Computed values

We ran hybrid DFT (HSE06) on vacant P site near the interface of pseudomorphic In₀.₅Ga₀.₅P on GaAs(001) (depth in In₀.₅Ga₀.₅P = 0.7 Å relative to interface 1, first-shell neighbours 3×Ga, 1×In) (remark: one site in one model; one charge is only metastable; not converged with the cell's size; this method missed its lab check) and found that its vertical level above valence band of GaAs (charge -1 to -2) is 1.72 eV, its relaxation energy after the vertical transition (charge -1 to -2) is 0.43 eV, its vertical level above valence band of GaAs (charge -2 to -1) is 0.88 eV, its relaxation energy after the vertical transition (charge -2 to -1) is 0.41 eV and its mass-weighted displacement ΔQ between the charge states (-1/-2) is 5.5 amu^½ Å. We ran hybrid DFT (HSE06) on an As vacancy near the interface of pseudomorphic Al0.25Ga0.75As on GaAs(001) (9.2 Å into the GaAs from interface 1, at a site bonded to 4 Ga) (remark: one site in one model; a metastable level; the defect moves or rebonds away from this site; not converged with the cell's size; this method missed its lab check; includes rebonding) and found that its vertical level above valence band of GaAs (charge -1 to -2) is 1.60 eV, its relaxation energy after the vertical transition (charge -1 to -2) is 0.42 eV, its vertical level above valence band of GaAs (charge -2 to -1) is 0.39 eV, its relaxation energy after the vertical transition (charge -2 to -1) is 0.79 eV and its mass-weighted displacement ΔQ between the charge states (-1/-2) is 18.9 amu^½ Å.